Computed values

compound	space group	case	theory	remark	E_vac − E_F [eV]
Co₄FeMn₅(110)	P4/mmm	7.9 Å slab	PBEsol	doubtful	4.85
SnAg₅Au₆	-	thin (010)-oriented layer, ~9 Å slab cut parallel to {11-20} of the hexagonal parent structure, with Cu occupying the outermost Ag sites	LDA	-	4.76
Fe₂CsSe₃(110)	Cmcm	22.1 Å slab	r2SCAN	doubtful	3.67
Zn₄Ag₃Co(110)	P4/mmm	4.0 Å slab	r2SCAN	doubtful	4.22